InSe [I4/mcm] by HSE06 with spin-orbit coupling => computed band gap Eg 0.2 eV; vs experiment: InSe (γ (InSe-I)): band gap = 1.27 eV (298 K)
TiTa₂N₅ [Cmcm] by DFT (r2SCAN) (remark: the magnetic order is undecided) => net spin moment 0.1 μ_B/atom
Sr₈Hf₃Ge₅O₂₄(112) slab [I4₁/a] by DFT (r2SCAN) => surface energy per unit area 1.4 J m⁻²
Sr₃Zr₂O₇ [I4/mmm] by hybrid DFT (HSE06) => computed band gap Eg 4.8 eV